Within derived from HSE06, and from the study of doping limits (r2SCAN, against HSE06's band edges), LiAgZnSiO₄ (space group No. 7) is found to have a span between the two doping limits of 1.03 eV.
Na3Dy4Cu24PtO32 (space group Cm) was studied in r2SCAN+U (remark: 4f moments left out), where its largest atomic moment equals 0.61 μB and its magnetisation equals 0.02 T.
Within r2SCAN, TlPaO₃ (space group No. 221) is found to have a shear modulus of 61 GPa and a Young's modulus of 161 GPa.
U₅Ge₃ (space group No. 140) was studied in r2SCAN, where its density equals 12.22 g/cm³, its energy above competing phases equals 68 meV/atom, its cohesive energy equals 5.14 eV/atom and its states at Fermi level equals 1.23 per eV per atom.
Dy₆PtCl₁₀ (space group No. 2) was studied in HSE06 (remark: 4f levels left out), where its theoretical least direct gap equals 1.25 eV and its theoretical band gap with spin-orbit coupling equals 1.05 eV.
Au₂Rh₂O₇ (space group No. 227) was studied in r2SCAN, where its formation energy equals -0.4 eV/atom.
Within LDA, cubic ZrC is found to have a formation energy of -0.9 eV/atom. Measurements on it find a formation enthalpy of -192 kJ/mol (face-centred cubic, 298 K).
the (0001) TlNb₃O₆ surface (space group No. 148) was studied in r2SCAN+rVV10 (remark: may be polar), where its surface energy equals 0.4 J/m2.
Ca2MgSe2F2 (space group R-3m) was studied in r2SCAN, where its density equals 3.76 g/cm³, its energy above competing phases equals 113 meV/atom and its cohesive energy equals 4.67 eV/atom.
Cu₄CdZnGe₂O₈ (space group No. 57) was studied in r2SCAN, where its formation energy equals -1.2 eV/atom.
Within r2SCAN+rVV10, CsHfReN₄ (space group No. 173) is found to have a bulk modulus of 38 GPa.
Cs₂KHgInTeS₃ (space group No. 14) was studied in r2SCAN, where its volume equals 36 Å³/atom.